Simulation summary

At the r²SCAN level, La5Ga2O2 in Ima2 (remark: the magnetic order is undecided) shows a net magnetic moment μ of 0.06 Bohr magnetons per atom.
According to r²SCAN, strontium zinc antimonide (SrZnSb3) in #12 has a net magnetic moment μ of 0.00 Bohr magnetons per atom.
At the r²SCAN level, HfZn3 in Pm-3m shows a net magnetic moment μ of 0.00 Bohr magnetons per atom.
At the r²SCAN level, copper gallium oxide (CuGa3O5) in #12 shows a net magnetic moment μ of 0.00 Bohr magnetons per atom.
According to r²SCAN, Ge2IrO6 in #60 has a net magnetic moment μ of 0.00 Bohr magnetons per atom.
At the r²SCAN level, thallium silicide (Tl5Si2) in #74 shows a net magnetic moment μ of 0.00 Bohr magnetons per atom.
At the r2SCAN+U level, manganese scandium thorium oxide (MnScThO5) in #14 shows a net magnetic moment μ of 0.00 Bohr magnetons per atom.
At the r2SCAN+rVV10 level, ScZr2SiP2S12Cl in P-1 shows a net magnetic moment μ of 0.00 Bohr magnetons per atom.
At the r²SCAN level, chromium manganese aluminum silicide (CrMnAlSi3) in #38 shows a net magnetic moment μ of 0.00 Bohr magnetons per atom.
At the r2SCAN+U level, B2Fe2Mg3O10Pd in #55 shows a net magnetic moment μ of 0.00 Bohr magnetons per atom.
According to r2SCAN+rVV10, TiTa2O7 in Pnna has a net magnetic moment μ of 0.00 Bohr magnetons per atom.
According to r2SCAN+rVV10, C3GaN5 in #62 has a net magnetic moment μ of 0.00 Bohr magnetons per atom.
According to r2SCANh, zinc aluminum sulfide (ZnAl2S4) in #7 has a net magnetic moment μ of 0.00 Bohr magnetons per atom.
According to r2SCAN+rVV10, ordered K0.5Na0.5Se in #113 has a net magnetic moment μ of 0.00 Bohr magnetons per atom.
According to r2SCAN+rVV10, AgNiPS4 in #62 has a net magnetic moment μ of 0.00 Bohr magnetons per atom.
At the r2SCAN+rVV10 level, BiGaGe2 in #122 shows a net magnetic moment μ of 0.00 Bohr magnetons per atom.
According to PBEsol, ZrTa2N2 in P63/mmc has a net magnetic moment μ of 0.00 Bohr magnetons per atom.
According to HSE06, cesium manganese chloride (Cs2MnCl7) in #139 (remark: the magnetic order is undecided) has a net magnetic moment μ of 0.00 Bohr magnetons per atom.
At the r2SCAN+U level, gold vanadium oxide (AuV3O6) in #10 (remark: the magnetic order is undecided) shows a net magnetic moment μ of 0.00 Bohr magnetons per atom.
According to r2SCAN+U, barium chromium rhenium oxide (BaCr2ReO6) in #182 (remark: the magnetic order is undecided) has a net magnetic moment μ of 0.00 Bohr magnetons per atom.
According to r2SCAN+rVV10, intermetallic SrPbSn in #10 has a net magnetic moment μ of 0.00 Bohr magnetons per atom.
At the r2SCAN+rVV10 level, MoO6SbSc in #2 shows a net magnetic moment μ of 0.00 Bohr magnetons per atom.
At the r²SCAN level, YCoC in Cmcm shows a net magnetic moment μ of 0.00 Bohr magnetons per atom.
At the r²SCAN level, SrYGaTe4 in P21/m shows a net magnetic moment μ of 0.00 Bohr magnetons per atom.